Simulation summary

According to PBE+D3(BJ), tetradymite-type Sb2SeTe2 (space group R-3m) (+1.2% uniaxial strain along [0001]) has a lowest optical phonon frequency at Γ (imaginary shown as negative) of 48.39 cm⁻¹.

According to r²SCAN, orthorhombic NiPdRuSi6 (space group Imm2) has an average DOS within approximately ±0.2 eV of the Fermi level of 0.226 states/eV per atom.

At the GGA-PBE level, Sc2Hf3C4P (space group R3m) (remark: doubtful: it includes the strain energy of another functional's geometry) shows an E_f of -0.9 eV per atom.

At the PBE+D3 level, CaGeSi (space group R3m) shows an E_f of -0.4 eV per atom.

According to GGA-PBE, rhombohedral TaVCSi (space group R3m) (-2% uniaxial strain along [0001]) has a volume of 13 A^3/atom.

According to GGA-PBEsol, orthorhombic NiFeB2 (space group Imma) (+4.5% biaxial strain in the (001) plane) has a largest B–ligand distance in the first coordination shell of 2.214 Å and an ε_⊥ (normal to the (001) plane) of -2.957 %.

According to GGA-PBEsol, monoclinic Co2LiS2O2 (space group Cm) (+1.6% biaxial strain in the (001) plane) (remark: doubtful) has an average DOS within approximately ±0.4 eV of the Fermi level of 0.572 states/eV per atom.

According to PBE+D3(BJ), monoclinic Sn2TiZrTe8 (space group P2/m) has a volume of 30 A^3/atom.

At the PBE+D3(BJ) level, SeS2 (space group C2) (+2% biaxial strain in the (010) plane) (remark: without LO-TO splitting) shows a highest Γ-point phonon frequency of 429 cm⁻¹.

At the LDA level, Pd2Ni2GeSi3 (space group Pm) (remark: doubtful: it includes the strain energy of another functional's geometry) shows an E_f of -0.5 eV per atom.

At the GGA-PBEsol level, trigonal SnSi7C4Ge4 (space group P3m1) shows a volume of 15 A^3/atom.

At the MACE-MPA-0+D3(BJ) (machine-learned potential) level, monoclinic PtZrS4 (space group P2/m) (remark: without LO-TO splitting) shows a highest Γ-point phonon frequency of 328 cm⁻¹.

At the GGA-PBEsol level, Zr3Ta3Mo2Si4 (space group Amm2) shows an E_f of -0.6 eV per atom.

At the GGA-PBEsol level, Pb2ZrSnO6 (space group Fm-3m) shows a lowest optical phonon frequency at Γ (imaginary shown as negative) of -171.4 cm⁻¹.

According to mBJ, LaNbO4 (space group Cmmm) has an electron band mass of 1.11 m_e.

At the PBEsol0 level, AuInSe2 (space group P-4m2) shows a calculated bandgap of 0.0 eV.